AgBi₂CuNa₄ in C2/m, neutral vacant Ag site by r²SCAN+rVV10 -> total magnetic moment change ΔM upon vacancy formation 0.96 Bohr magnetons
MgNi₂Tb₂ in P4/mbm by r2SCAN meta-GGA (remark: 4f moments left out) -> total magnetic moment per atom 0.0 μB per atom
Nb₃O₆Y in P6₃22 by r2SCAN meta-GGA -> enthalpy of formation -3.0 eV atom⁻¹
NiZr₃ in I4̄2m, (110) slab by r2SCAN meta-GGA -> specific surface energy 1.6 J m⁻²
Au₄IrPt₃Zr₄ in Amm2, (001) slab by DFT-LDA -> specific surface energy 2.1 J m⁻²
Pt4Ga3Ge4 in R3m by r2SCAN meta-GGA -> V/N 17 Å^3/atom
Ba₅Ge₃ in P4/ncc, (102) slab by r2SCAN meta-GGA -> specific surface energy 0.5 J m⁻²
Ag2ScS2Cl in P-3m1, (0001) surface by r2SCAN meta-GGA -> ionization potential 6.2 eV
SnTe₂₇Zn₂₆ in P3m1, (011̄2) slab by r²SCAN+rVV10 (remark: may be polar) -> specific surface energy 0.5 J m⁻²
O₇Se₂Tl₂ in C2/c by r²SCAN+rVV10 -> V/N 17 Å^3/atom
K₄OS₃Zn₂ in Cm by HSE06 hybrid DFT -> calculated minimum direct energy gap 3.52 eV, mass per unit volume 2.75 g/cm³, energy above the convex hull of competing phases 50 meV/atom
CuNi₁₁Sn₂Te₄ in P4mm by DFT (PBEsol) -> total magnetic moment per atom 0.0 μB per atom
Cs₂K₄S₂Se in P3̄m1, (0001) slab by DD-RSH-CAM, as a correction to r²SCAN -> ionisation energy (DD-RSH-CAM) 3.76 eV, DD-RSH-CAM electron affinity -0.64 eV
K6PdAs2 in R-3m by r²SCAN+rVV10 -> total magnetic moment per atom 0.0 μB per atom
Gd₁₆NbO₄₀Si₇ in P1 by r2SCAN meta-GGA -> mass per unit volume 6.82 g/cm³, energy above the convex hull of competing phases 26 meV/atom, cohesion energy 6.92 eV atom⁻¹
PbCo7F16 in C2 by r²SCAN+U (remark: the magnetic order is undecided) -> highest magnetic moment on any atom 2.69 Bohr magnetons, saturation magnetic polarisation Js 0.13 T, energy change from FM to the most stable non-FM ordering -13 meV per magnetic atom
HPd₂Tl in I4̄m2 by r²SCAN+rVV10 -> mass per unit volume 12.57 g/cm³, energy above the convex hull of competing phases 127 meV/atom, cohesion energy 3.50 eV atom⁻¹, DOS at EF 0.33 per eV per atom
Ge₂LaPd in Cmcm by the RPA on the rivals' mixture (on r²SCAN's orbitals) -> E_RPA(compound) − E_RPA(competing phases) 1 meV/atom
CoNi in P4/nmm by r2SCAN meta-GGA -> enthalpy of formation 0.0 eV atom⁻¹
BaO₄Zn₃ in P3₁21, (0001) slab by r²SCAN+rVV10 -> IE (semilocal DFT) 4.04 eV, depth of the conduction band minimum below the vacuum level in semilocal DFT 2.15 eV
As₂Cu₃La in C2/m by r2SCAN meta-GGA -> enthalpy of formation -0.6 eV atom⁻¹
Po₂S₁₁Se₁₁W₁₂ in P3 by r2SCAN meta-GGA -> electronic part of the relative permittivity at the r²SCAN level 11.72
Bi₂O₇Si₂ in C2/m, (110) slab by DFT (PBEsol) -> specific surface energy 0.6 J m⁻²
LuY4Co4Al3 in Pm by r2SCAN meta-GGA -> enthalpy of formation -0.3 eV atom⁻¹
NaTa3N4 in P63/mmc, no spin by r2SCAN meta-GGA -> V/N 11 Å^3/atom
K₂O₄Ti in C222₁ by HSE06 hybrid DFT -> calculated band gap 4.5 eV
Ba₇Bi₃ in I4/mmm, (103) slab by r²SCAN+rVV10 -> specific surface energy 0.5 J m⁻²
potassium aluminate in R3̄m by r2SCAN meta-GGA -> enthalpy of formation -2.6 eV atom⁻¹; vs experiment: KAlO2 (Pbca): formation enthalpy = -1141 kJ/mol (298 K)
AgAl₂ in Fm3̄m, (331) slab by r2SCAN meta-GGA -> specific surface energy 1.1 J m⁻²
Ir₆Ni₂Rh₃W₅ in Pm by r2SCAN meta-GGA -> mass per unit volume 18.41 g/cm³, energy above the convex hull of competing phases 15 meV/atom, cohesion energy 7.05 eV atom⁻¹, DOS at EF 0.61 per eV per atom
Cu₂₃Y₆ in Fm3̄m by r2SCAN meta-GGA -> enthalpy of formation -0.2 eV atom⁻¹
Nd₃O₁₂Tl₃W in R3 by HSE06 hybrid DFT (remark: 4f levels left out) -> calculated minimum direct energy gap 3.46 eV